Ba2ZrPdO6 (#225)
functional: PBEsol
aggregate compressional wave velocity VP: 6.493 km s⁻¹
speed of sound (shear waves, polycrystal): 3.711 km s⁻¹
Debye temperature from elastic constants: 516.2 K

TiMoSb (#107)
functional: MACE-MPA-0 (machine-learned potential)
remark: without LO-TO splitting
highest optical phonon frequency at Γ: 223 cm⁻¹

KCsLiVTe4 (I-4)
functional: r2SCAN
E_f: -0.83 eV per atom

GaAl2P3 (#71)
functional: LDA
V/N: 15.9 Å^3/atom

LaPdAu2 (#160)
functional: HSE06
remark: without LO-TO splitting
highest optical phonon frequency at Γ: 155 cm⁻¹

SrSnS2 (#8)
functional: PBEsol
lowest optical phonon frequency at Γ (imaginary shown as negative): -36.24 cm⁻¹

rock-salt SrS (Fm-3m), +1.6% uniaxial strain along [111]
functional: AM05
ΔE vs. the undeformed cell: 1.500 meV atom⁻¹
uniaxial stress (tension positive): 1.121 GPa

BeZnSn2As4 (#82)
functional: LDA
remark: doubtful: the gap is so narrow that the bands may be inverted
hole effective mass mh* harmonically averaged over directions: 0.058 m_0

AgHgBiF6 (#143)
functional: DD-RSH-CAM
computed E_gap: 5.94 eV

Sr4SbAs (#123)
functional: PBEsol
V/N: 35.8 Å^3/atom

Ta5W3 (#65)
functional: AM05
N(E) within ~0.2 eV of EF: 0.880 states/eV per atom

CsKZn2P2 (#164)
functional: PBEsol
hole effective mass mh* harmonically averaged over directions: 0.193 m_0
G_VRH: 27.97 GPa
VRH Young's modulus: 68.17 GPa
C11: 112.6 GPa
C12: 32.01 GPa

Ni2CuSn (#139), -2% biaxial strain in the (001) plane
functional: PET-MAD-S 1.6 (machine-learned potential)
ΔE vs. the undeformed cell: 4.615 meV atom⁻¹
mean in-plane stress σ∥ (positive = tensile): -3.274 GPa

Al3InNP2As (Pm)
functional: SOGGA11
V/N: 19.0 Å^3/atom

IrNiCu (#107), at 5 GPa
functional: LDA
V/N: 11.5 Å^3/atom

HgZn3S2Se2 (Pm)
functional: HSE06
unit-cell parameter a: 6.576 angstrom
lattice constant b: 4.004 angstrom
lattice parameter c: 6.974 angstrom
mass per unit volume: 5.595 g/cc
mean nearest-neighbour (NN) spacing: 2.403 angstrom
conventional unit cell angle β: 90.02 °

NiGe (nickel monogermanide) (#129), -4.5% biaxial strain in the (110) plane, other dimensions held
functional: HSE06
computed E_gap: 0.00 eV

2Ha-tantalum(IV) selenide, -1.6% uniaxial strain along [1-100]
functional: rev-vdW-DF2
lowest optical phonon frequency at Γ (imaginary shown as negative): 14.01 cm⁻¹

Zr3Ir2AgAl3 (P-62m)
functional: HSE06
remark: doubtful: it includes the strain energy of another functional's geometry
E_f: -0.81 eV per atom

TaNb5Mo4Rh2 (#139)
functional: r2SCAN
mass per unit volume: 10.38 g/cc
mean nearest-neighbour (NN) spacing: 2.754 angstrom
unit-cell parameter a: 4.554 angstrom
lattice parameter c: 19.06 angstrom
average distance d_avg from Ta to the 14 nearest atoms: 2.969 angstrom
average distance d_avg from Nb to the 14 nearest atoms: 2.959 angstrom

HYSe2 (R3m)
functional: PBEsol
E_f: -0.81 eV per atom

PbSnSSe (#160)
functional: PBEsol
remark: without LO-TO splitting
highest optical phonon frequency at Γ: 225 cm⁻¹

anti-CdCl2-type yttrium hypocarbide, +1.6% biaxial strain in the (0001) plane, other dimensions held
functional: r2SCAN
remark: without LO-TO splitting
highest optical phonon frequency at Γ: 381 cm⁻¹

YAlO3 (P21/m)
functional: PET-OMAD-S (machine-learned potential)
remark: without LO-TO splitting
highest optical phonon frequency at Γ: 758 cm⁻¹